Simulation summary

Within r2SCAN+rVV10, BaCa₂SnI₈ (space group No. 10) is found to have a distance between the nearest calcium and iodine atoms of 3.13 angstrom, a distance between the nearest tin and iodine atoms of 3.15 angstrom and a distance between the nearest barium and iodine atoms of 3.39 angstrom. Within r2SCAN+U, Bi₂NiSbO₈ (space group No. 65) is found to have a distance between the nearest antimony and oxygen atoms of 2.00 angstrom, a distance between the nearest nickel and oxygen atoms of 2.01 angstrom and a distance between the nearest bismuth and oxygen atoms of 2.13 angstrom. Within r2SCAN+rVV10, SrPb₃Sn₂Se₆ (space group No. 12) is found to have a distance between the nearest tin and selenium atoms of 3.00 angstrom, a distance between the nearest lead and selenium atoms of 3.05 angstrom and a distance between the nearest strontium and selenium atoms of 3.06 angstrom. C12H10CuIN6 (space group P-1) was studied in r2SCAN+rVV10, where its distance between the nearest nitrogen and hydrogen atoms equals 1.02 angstrom, its distance between the nearest carbon and hydrogen atoms equals 1.08 angstrom, its distance between the nearest carbon and nitrogen atoms equals 1.33 angstrom, its distance between the nearest copper and nitrogen atoms equals 2.07 angstrom and its distance between the nearest copper and iodine atoms equals 2.57 angstrom.